First-principles data

According to ωB97M-V//ωB97X-D3(BJ), gaseous Zr(tBu)(OMe)3 (name: (tert-butyl)trimethoxozirconium) (remark: not checked against measurements; the ion is at best metastable) has an adiabatic electron affinity (EA_a) of -0.38 eV and a vertical detachment energy (VDE) of the anion of 0.62 eV. At the PBE0-D3(BJ)//ωB97X-D3(BJ) level, gaseous FeH (name: iron monohydride) shows an adiabatic electron affinity (EA_a) of 0.82 eV. At the CCSD(T)//ωB97X-D3(BJ) level, gaseous SiCpH2 (name: (cyclopentadienyl)dihydridosilicon) (remark: not checked against measurements) shows an adiabatic electron affinity (EA_a) of 1.61 eV and a vertical detachment energy (VDE) of the anion of 2.35 eV.